Simulation summary

| Formula | System | Functional | Remark | Out-of-plane strain in the film's middle (relative to the bulk at the same in-plane lattice) [%] |
|---|---|---|---|---|
| shorted parallel-plate capacitor made of (0001)-oriented WZ Zn0.67Mg0.33O and (111)-oriented, nitrogen-terminated NbN electrodes | 8 cation planes thick, ordered alloy with zigzag chains of the rarer cation, rock-salt NbN strained to fit the film, abrupt single-domain model | r2SCAN+rVV10 | not checked against measurements; an electrode reconstructed | 0.1 |